According to r2SCAN, BaTaS3 (space group P63/mmc) (remark: has imaginary modes; without LO-TO splitting) has a highest-frequency Γ mode without LO–TO splitting of 393 1/cm.